ZnO(0001) (wurtzite, hydroxylated, 5.6 bridging OH/nm²), surface Zn atom (bonded to 4 O; 1.2 Å below the adsorbate-free surface's top heavy atom; one of 3 alike) beside reacted SiHCl3 (split into Cl2HSi (on O) and Cl (on Zn)), coverage 0.92 per nm² by r2SCAN ΔSCF on r2SCAN+rVV10 geometries (remark: its lab check passed, but had no case like this; the slab has an unscreened polarization field; the slab's own field lowers the top's lines by roughly 0.2 eV against the substrate's; its calibration, in a metal, may not carry over; other products may be lower) → E_B(Zn 2p3/2) (adsorbate-free surface E_vac = 0, calibrated to one experimental line) 1024.62 eV
gaseous SiH2(CF3), name: dihydrido(trifluoromethyl)silicon by G0W0@ωB97X-D3(BJ)//ωB97X-D3(BJ) (remark: not checked against measurements) → negative of the energy of occupied level 13 relative to vacuum, counted from the highest, degenerate levels grouped 38.0 eV, negative of the energy of occupied level 14 relative to vacuum, counted from the highest, degenerate levels grouped 40.6 eV
Mo at the Σ5 (310)[001] symmetric tilt boundary in body-centred cubic W, substituting for W, 1.26 solute atoms per nm² by LAK + Landauer transport (remark: the same calculation in r2SCAN missed its lab check on pure metals' clean boundaries; may not be converged) → additional specific resistance due to the solute -0.010 fΩ m², RA product 1.28 fΩ m², mean reflection coefficient for electrons 49.4 %, area-normalised Landauer conductance, G/A 0.3872 ×10¹⁵ S/m²
amorphous InGaZnO4 with 6.9 OH per nm², surface Zn atom (bonded to 3 O, and to N of the adsorbate; 1.0 Å below the adsorbate-free surface's top heavy atom) beside intact adsorbed (3-dimethylaminopropyl)dimethylindium, coverage 0.86 per nm² by HSE06 ΔSCF on r2SCAN+rVV10 geometries (remark: its lab check passed, but had no case like this; one small patch, and a learned potential made the glass; the surface is metastable, as it has a lower form; partly dissociated, with a bond stretched by over 18%; its calibration, in a metal, may not carry over; a bond of the surface opens) → E_B(Zn 2p3/2) (adsorbate-free surface E_vac = 0, calibrated to one experimental line) 1026.18 eV
a 3-atom Mg cluster on Si(100)-(2×1), with one H on each dimer atom, lowest form found, unreacted with the surface by rev-vdW-DF2 (remark: the same calculation in r2SCAN+rVV10 missed its lab check) → E_form per atom (vs. bulk metal) 0.97 eV, E_b = (E_slab + n E_atom − E_cluster/slab)/n 0.40 eV
SiHOC(CH3)(CHC(CH3)(O))* → SiOC(CH3)(CHC(CH3)(O))* + H* on Pt(111) by RPBE//rev-vdW-DF2 (remark: not checked against measurements) → ΔE_r (each adsorbed species calculated separately) 0.08 eV
adsorbate-free monoclinic ZrO2(001) surface, ordered monolayer of the sulfonic acid C18H38O3S (R-SO3H → RSO3* + H*, R = octadecyl, H* on a surface anion), 3.73 molecules per nm², 1 per cell by rev-vdW-DF2 (remark: this kind of calculation missed its lab check; such tilts were far too large) → θ_tilt of the chains (vs surface normal) 50 deg
4H-SiC (P63mc) doped with 7.6×10²⁰ cm⁻³ Pb (1.56% of the C sublattice), periodic array of neutral dopants, site beside 4 Si (hexagonal), at the undoped r2SCAN lattice, site symmetry 3m, no spin-orbit coupling by TASK on r2SCAN geometries (remark: not checked against measurements; another form is close in energy, and other methods may prefer it) → calculated band centre of the Pb p gap band above the VBM 1.03 eV, calculated bottom of the Pb p level in the gap, above the valence band edge 0.81 eV, calculated lead p gap-level top above the VBM 1.36 eV, occupancy of the Pb p level in the band gap 100 %, share on Pb of the Pb p level in the gap 33 %
Ge(111)-F surface, reaction H(g) + F* → HF(g) (abstraction by a radical) at a surface Ge atom, 1.25 nm² cell by transition-state theory on HSE06-D3(BJ)//r2SCAN+rVV10 with a ωB97M-V cluster correction (remark: r2SCAN+rVV10 missed its lab check on barriers) → log10(rate/s⁻¹) per free site from the gas at 1 Torr, 300 °C 1.4, log10(rate/s⁻¹) per free site from the gas at 1 Torr, 400 °C 2.1, log10(rate/s⁻¹) per free site from the gas at 1 Torr, 500 °C 2.6
Ni(tmeda)Cl2* + AlI3* → Ni(tmeda)Cl* + AlClI3* on Ni2Al3(10-11) (Al-terminated), tmeda: tetramethylethylenediamine by harmonic transition-state theory on RPBE//rev-vdW-DF2 (remark: an adsorbate has partly split; further bonds break past the saddle) → log10(k_rev/s⁻¹) at 300 °C, per site at unit coverages 8.0
HZO (HfZrO4) (space group #7), substitutional carbon impurity at the oxygen site neighboring a substitutional silicon impurity at the hafnium site, polar orthorhombic phase, Hf and Zr in alternate (001) planes, charge -1, spin 1/2, on the O site with 2 Hf and 2 Zr at a mean 2.19 Å, about C1 symmetry, nucleus: Si with 3 O at 1.67 to 1.74 Å and 1 C at 1.87 Å, part of the defect, 1.87 Å from the atom with the most spin by DD-PBE0 on HSE06 geometries (remark: this charge is never the stable one; the isotropic part lacks core polarization) → isotropic part of the ²⁹Si hyperfine tensor 42.6 MHz, ²⁹Si dipolar hyperfine coupling T (A∥ = a_iso + 2T) 1.02 MHz
In-Ga-Zn oxide (amorphous, 10:1:1 metal atomic ratio), Ga atom (neighbours O at 1.87, 1.88, 1.96 and 1.98 Å; H at 1.79 Å; nearest metal Zn at 3.01 Å; 1.79 Å from the defect) at an O vacancy holding one H (charge +1; as H on metal; the missing O was bonded to 1 In, 1 Ga and 1 Zn; nearest metals Ga at 1.8 Å, Zn at 2.0 Å, In at 2.2 Å, In at 3.3 Å and In at 3.7 Å) by HSE06 on r2SCAN geometries (remark: such values missed their lab check; a learned potential made the glass; the structure isn't a minimum in HSE06) → ⁷¹Ga C_Q -15.1 MHz, quadrupole asymmetry parameter η 0.71
the gas-phase silylation MnCp2 + SiH4 → Mn(SiH3)Cp + CpH by ωB97X-D3(BJ) (remark: a ground state's spin is unsure) → entropy change of the reaction at 298 K and 1 bar 34.9 J/(mol K), ZPE correction to ΔH_rxn 7.9 kJ mol⁻¹
In-Ga-Zn oxide (amorphous, 3:2:1 metal atomic ratio), O atom (bonded to 2 In and 1 Ga; to 2 In and 2 Ga without the defect; 3.47 Å from the defect) at an O vacancy (charge +2; the missing O was bonded to 1 In, 2 Ga and 1 Zn; nearest metals In at 2.3 Å, Zn at 2.4 Å, Ga at 2.6 Å, Ga at 2.7 Å and Ga at 3.1 Å) by r²SCAN (remark: such values missed their lab check; a learned potential made the glass) → NQCC C_Q for ¹⁷O 4.28 MHz, quadrupole asymmetry parameter η 0.81
slab model of the monoclinic HfO2 (-111) surface (P21/c, free-standing, 6 cation layers), bare, doped with 2 La for Hf and 1 O vacancy per 44 Å² cell, dopants in the outermost cation layer by r2SCAN+rVV10 (remark: not checked against measurements) → mean change on doping in the bond vectors of cation layer 1, counted from the face near the dopants 0.55 Å, mean change on doping in the bond vectors of cation layer 2, counted from the face near the dopants 0.09 Å, mean change on doping in the bond vectors of cation layer 3, counted from the face near the dopants 0.02 Å, mean change on doping in the bond vectors of cation layer 4, counted from the face near the dopants 0.01 Å, mean change on doping in the bond vectors of cation layer 5, counted from the face near the dopants 0.01 Å, mean change on doping in the bond vectors of cation layer 6, counted from the face near the dopants 0.00 Å
cobalt (Co) (space group #194), in uniaxial strain normal to (0001), lateral lattice held by GGA-PBEsol (remark: past the first instability in PBEsol) → Cauchy stress at 30% tensile strain 40.5 GPa
OH2 on Se's site in free-standing monolayer 2H-WSe2 by r2SCAN+rVV10 → stable charge state at midgap Fermi level 0.00 e
Pt-for-Ta substitution in amorphous TaB2, mean over sites by r²SCAN (remark: not checked against measurements; a learned potential made the glass; some hops differ from the host atom's; only 2 sites gave a value; sites were chosen for an easy hop of the host's atom) → defect-pair binding energy with a neighbouring V_Ta (positive: attractive, negative: repulsive) 0.19 eV, Q − Q_self for the vacancy hop, with Ta as the self-diffusing atom (barrier difference less binding) -1.80 eV
amorphous InZnO_x (In/Zn = 1/5), O atom (bonded to 1 In and 3 Zn; 3.49 Å from the defect) at an O vacancy holding one H (charge +1; as H on metal; the missing O was bonded to 2 In and 2 Zn; nearest metals Zn at 2.0 Å, In at 2.2 Å, Zn at 2.3 Å, In at 2.4 Å and In at 2.8 Å) by HSE06 on r2SCAN geometries (remark: such values missed their lab check; a learned potential made the glass) → NQCC C_Q for ¹⁷O 3.29 MHz
zinc-blende ZnSe, substitutional chlorine impurity at the selenium site neighboring a missing zinc atom, charge -1, atom: Se with 3 Zn at 2.38 to 2.40 Å, 2.3 Å from the defect by r²SCAN → QTAIM atomic charge of Se in the ground state -0.74 e, Bader charge difference Δq of Se (defective minus pristine crystal) 0.06 e
Si(001) surface covered with SiO2, Si dangling bond (backed by three Si, a centre of the Pb family) near the interface, 0.9 Å into the Si from interface 1, total charge 0, reaction: Si• + H2 → Si-H + H by HISS (remark: one path at one site in one model; the released atom ends up bonded, not free; the products have a lower arrangement; the same calculation in HSE06 missed its lab check) → activation energy of the reverse reaction 0.61 eV, E_FS − E_IS 0.05 eV
AlN (space group P63mc), cleavage through a sheet of C on N sites in the (10-10) plane, wurtzite structure, 1.62 C per nm² or 1 per 4 primitive cells of the plane, neutral cell, cut between atomic planes 1.79 Å apart, with Al and N outermost on both sides by PBEsol on rescaled r2SCAN geometries (remark: not checked against measurements) → change in work of separation per C solute atom vs. the undoped crystal, without surface relaxation -0.63 eV, peak cohesive stress in unrelaxed cleavage, approximated by the stress at r2SCAN's peak-stress opening 41.7 GPa, peak traction change Δσ_max/σ_max,0 relative to the pure crystal (estimated at the r²SCAN peak opening) -1.0 %
alpha-quartz SiO2 (space group P3221), Al on Si's site next to interstitial Cu, charge 0 by r²SCAN (remark: such values missed their lab check) → O 1s binding energy shift relative to defect-free bulk in the initial-state approximation (single atom 1.3 Å from the defect centre) -0.17 eV, O 1s binding energy shift relative to defect-free bulk in the initial-state approximation (single atom 1.4 Å from the defect centre) -0.36 eV, O 1s binding energy shift relative to defect-free bulk in the initial-state approximation (single atom 2.5 Å from the defect centre) -1.20 eV, Si 2p binding energy shift relative to defect-free bulk in the initial-state approximation (single atom 2.7 Å from the defect centre) -0.21 eV, Si 2p binding energy shift relative to defect-free bulk in the initial-state approximation (single atom 2.8 Å from the defect centre) -0.16 eV, O 1s binding energy shift relative to defect-free bulk in the initial-state approximation (single atom 2.8 Å from the defect centre) -1.21 eV
In-Ga-Zn oxide (amorphous, 2:3:1 metal atomic ratio), O atom (bonded to 1 In, 1 Ga and 1 Zn; 3.34 Å from the defect) at an O vacancy holding one H (charge -1; as H on metal; the missing O was bonded to 1 In and 2 Ga; nearest metals Ga at 1.7 Å, In at 1.8 Å, Ga at 2.1 Å, Ga at 3.0 Å and Ga at 3.5 Å) by LAK on r2SCAN geometries (remark: such values missed their lab check; a learned potential made the glass; the structure isn't a minimum in HSE06; metals trap two of the electrons, and in HSE06 such forms are almost never as stable as charge +1; includes a lasting rearrangement of the glass) → NQCC C_Q for ¹⁷O 4.48 MHz
the gas-phase reaction Ti(SiH3)(NMe2)3 → Ti(SiH3)(NMe2)2 + NMe2 by a collision-limit estimate on r2SCAN-D4//PBE0-D3(BJ) (remark: not checked against measurements) → log10 of an upper bound on the high-pressure rate constant in s⁻¹ at 200 °C -17.5
gaseous LaPhCl, name: chloro(phenyl)lanthanum by ωB97M-V//ωB97X-D3(BJ) (remark: not checked against measurements) → adiabatic electron affinity (rearranged anion) 0.97 eV
gas-phase conversion of RhHCl2 to RhH2Cl via protonolysis by H2 with release of HCl by ωB97M-V on a saddle from the learned potential OrbMol-v2 (remark: not checked against measurements; DFT didn't confirm this saddle) → electronic energy of the transition state with respect to the separated reactants, triplet pathway 65.4 kJ mol⁻¹
the third transition state in the aqueous cleavage of the Ge-O bond of Ge(OH)3-OSiH3 (a cluster model of SiGe's oxide) by OH⁻, 6 further explicit waters, etchant at 1 mol/L, associative path; at this point: Ge-O breaks by ωB97M-V/SMD//B3LYP-D4 → WBI of the Ge–O bond to the leaving group 0.16, central Ge atomic charge (IAO) 1.74 e, partial charge on the leaving oxygen from intrinsic atomic orbital analysis -1.05 e
Ni(CO)4 on Ni/Si-terminated NiSi(111) with 2.6 preadsorbed N(CH3)2 per nm², 1.16 nm² cell by optB88-vdW//rev-vdW-DF2 (remark: the same calculation in rev-vdW-DF2 missed its lab check on clean surfaces; an adsorbed state may be short-lived; it binds differently on the clean surface) → weakening of adsorption relative to the clean surface (positive if weaker) 0.61 eV
Mn at the Mo(110)/TiN(111) coincidence interface with N-terminated TiN, most stable site, one solute atom per 0.98 nm², matched at 14:13 surface cells, rotated by 0.8°, TiN strained by 0.2% and -2.7% by r²SCAN (remark: an idealized interface, with no sites tried inside the TiN) → shortest Mn–N interatomic distance involving the solute 2.09 Å, shortest Mn–Mo interatomic distance involving the solute 2.66 Å, Bader charge on the Mn solute atom 0.80 e, local magnetic moment of the Mn solute from Hirshfeld analysis 3.50 Bohr magnetons, atomic volume of the Mn solute (Voronoi) 13.4 Å^3
an Al dangling bond (backed by three N) with added Cl near the interface of Si3N4 on the polar faces of Al0.25Ga0.75N, 0.7 Å into the Al0.25Ga0.75N from interface 1, the metal face, (0001), of Al0.25Ga0.75N against Si3N4 by HSE (remark: one site in one model; the site was built around H, so may be tight; a lower structure may be missing; not checked against measurements) → detachment energy of chlorine as a free atom, with the charge state staying at 0 3.48 eV, E_b vs. free Cl atom (E_F = E_V of Al0.25Ga0.75N, positive when bound) 0.29 eV, E_bind(Cl) (isolated-atom reference, exothermic positive, E_F at midgap of Al0.25Ga0.75N) 2.15 eV, Cl binding energy relative to the gas-phase atom (positive when bound, electron chemical potential at the Al0.25Ga0.75N CBM) 3.48 eV
N vacancy near the interface of Si3N4 on the polar faces of GaN, 5.1 Å into the amorphous Si3N4 from interface 1, the Ga face, (0001), of GaN against Si3N4 by HISS (remark: one site in one model; a metastable level in HSE06; includes a wider rearrangement of the stack; the carrier is trapped on other atoms nearby; its rebonding leaves an atom further out short of a bond; the same calculation in HSE06 missed its lab check) → +3/+2 trap level above the GaN valence band edge 1.38 eV